crystal, symmetry, case, functional, result, expt.
Sc2BaSe4O12, "P-1, No. 2", -, PBEsol, hole eff. mass (directional harmonic avg.) 1.675 m0, -
wadsleyite (Mg2SiO4), Imma, +3.6% biaxial strain in the (001) plane, PBEsol, conduction-band effective mass 0.37 m0, -
C4H3F2N, "Pbca, No. 61", 2 GPa, LDA, hole eff. mass (directional harmonic avg.) 1.934 m0, -
Kr, "Fm-3m, No. 225", 6 GPa, MS1, calculated band-gap energy 8.93 eV, "Kr (solid, Fm-3m) at ambient pressure: band gap = 11.62 eV (4.2 K, exciton absorption series limit)"